DFT results

crystal, space group, functional, result
LaGa3Ge, Cmcm, r²SCAN, width of the hyperbolic frequency range 0.00 eV; mean imaginary part of the interband dielectric function from 800 to 2500 nm 55
C₈H₂₁Cl₂NOPdS₂, "P1̄, triclinic", r²SCAN+rVV10, calculated band-gap energy 2.88 eV
CaNb₂F₁₂, "C2, monoclinic", r²SCAN+rVV10, shear modulus 10.6 GPa; Young modulus 26.6 GPa; Poisson's ratio 0.25; crystal density 3.55 g/cc; modulus of hydrostatic compression 17.7 GPa; A^U 1.1
Pt₂HfIn, "P6₃/mmc, hexagonal", r²SCAN, Hf-site Vzz -19.8 ×10²¹ V/m²; quadrupole asymmetry parameter for hafnium 0.00; modulus of the hafnium nuclear quadrupole coupling e²Qq/h 1612 MHz; highest ν_NQR(Hf) 345 MHz; In-site Vzz 22.1 ×10²¹ V/m²; quadrupole asymmetry parameter for indium 0.00
RbSrPO4, P21/m, r²SCAN, calculated minimum direct energy gap 5.54 eV
ErCr₂Si₂, "I4/mmm, tetragonal", r²SCAN, imaginary part of the dielectric constant due to interband transitions at 0.5 eV 8.1; imaginary part of the dielectric constant due to interband transitions at 0.75 eV 27; imaginary part of the dielectric constant due to interband transitions at 1 eV 24; imaginary part of the dielectric constant due to interband transitions at 1.25 eV 18; imaginary part of the dielectric constant due to interband transitions at 1.5 eV 12; imaginary part of the dielectric constant due to interband transitions at 2 eV 28
WPd9Zn2, P4/mmm, r²SCAN, mean Bader basin volume V_Bader of W 13.6 Å3; mean Bader basin volume V_Bader of Pd 15.5 Å3; mean Bader basin volume V_Bader of Zn 11.5 Å3
C₁₅H₁₆ClN₃O₄, "P1̄, triclinic", r²SCAN+rVV10 shifted to the HSE06 gap, RI at 589 nm (51° from the c axis) 1.68; 589 nm refractive index along an indicatrix axis inclined at 11° to b 1.75; refractive index for 589 nm light polarised at an angle of 37° to the a-axis 1.97